V<sub>Na</sub> (q = 0) in NaCaIrH<sub>6</sub> (space group F-43m) (72 atoms per supercell, pure elements as reference) was studied in r2SCAN+D3(BJ)-ATM, where its defect formation enthalpy ΔH<sub>f</sub> equals 4.63 eV.
V<sub>Rb</sub> (q = 0) in Rb<sub>2</sub>PdF<sub>3</sub>Cl (space group Amm2) (28 atoms per supercell, pure elements as reference) was studied in r²SCAN, where its defect formation enthalpy ΔH<sub>f</sub> equals 4.98 eV.
Cu<sub>i</sub> (q = 0) in ordered PtS<sub>1.5</sub>Se<sub>0.5</sub> (space group P3m1) (36 atoms per supercell, pure elements as reference) was studied in optB88-vdW (remark: doubtful: it includes the strain energy of another functional's geometry), where its defect formation enthalpy ΔH<sub>f</sub> equals 1.25 eV.
V<sub>Ag</sub> (q = 0) (next to 9 Ag and 3 Al) in Ag<sub>2</sub>Cu<sub>5</sub>Al<sub>5</sub> (space group P3m1) (48 atoms per supercell, pure elements as reference) was studied in r2SCAN+rVV10+SOC (remark: doubtful: it includes the strain energy of another functional's geometry), where its defect formation enthalpy ΔH<sub>f</sub> equals 0.43 eV.
V<sub>Au</sub> (q = 0) in MnAuZn<sub>2</sub> (space group I-4m2) (32 atoms per supercell, pure elements as reference) was studied in r²SCAN, where its defect formation enthalpy ΔH<sub>f</sub> equals 1.45 eV.
Within GGA-PBEsol, B<sub>i</sub> (q = 0) in CoPd<sub>8</sub> (space group I4/mmm) (Pd-rich environment, 27 atoms per supercell) is found to have a defect formation enthalpy ΔH<sub>f</sub> of -0.56 eV.
A neutral Ag vacancy (site 5 of 7) in AuAg14Bi (space group Amm2) (32-atom cell, from the pure elements) was studied in BLYP (remark: doubtful: it includes the strain energy of another functional's geometry), where its defect formation enthalpy ΔH<sub>f</sub> equals 0.25 eV.
Within PET-OMat-S+D3(BJ) (machine-learned potential), V<sub>Se</sub> (q = 0) (next to 2 Pd and 1 Sn) in a sheet of PdSnSe<sub>4</sub> (36 atoms per supercell, pure elements as reference) is found to have a defect formation enthalpy ΔH<sub>f</sub> of 1.31 eV.